Computed values

Rb2Ba(CO3)2 in R-3m | DFT (r2SCAN) | bulk modulus B 41 GPa
gamma-ZrH (101) | DFT (r2SCAN) | vacuum work function 3.91 eV
Ti3Co4Zn (11-23) in R-3m, #166 | DFT (r2SCAN) | surface energy γ 2.57 J/m^2
HfTi2O in C2/c, #15 | r2SCAN, harmonic | lowest zone-center optical phonon frequency from r2SCAN (imaginary modes shown as negative) 79 cm^-1 | highest optical phonon frequency at the Gamma point calculated with r2SCAN without LO/TO splitting 486 cm^-1 | lowest cell-doubling phonon frequency (r2SCAN, negative if imaginary) 55 cm^-1 | frequency of the leading phonon instability in r²SCAN (negative, 0 if no mode is unstable) 0 cm^-1 | maximum phonon frequency (r2SCAN) 486 cm^-1 | r²SCAN mean phonon frequency 256 cm^-1
YPtSb in F-43m | hybrid DFT (HSE06) | E_form -1.43 eV/atom
Th2IrBr2 in R-3m, #166 | rev-vdW-DF2 | ρ 8.92 g cm⁻³ | decomposition energy (negative if stable) -58 meV per atom | DOS at EF 0.58 per eV per atom
Ca4RuO6 in R-3c, #167 | Meep, on r2SCAN with the gap of HSE06 | wire-grid extinction ratio (ER) at λ = 365 nm 2.4 dB | wire-grid transmittance T at λ = 365 nm 88 %
Mg2Pd3In (11-20) in R-3m, #166 | DFT (r2SCAN) | surface energy γ 0.93 J/m^2